First-principles data

| Crystal | Space group | Case | Functional | Temperature of its mean structure's first change of symmetry in dynamics under a universal potential [K] |
|---|---|---|---|---|
| Cs3GeI3Br2 | Amm2 | temperature: 400 | PET-MAD, by heating in classical dynamics | 262 |
| CsCl-type ZrCu | - | temperature: 1200 | PET-OMat, by heating in classical dynamics | 112 |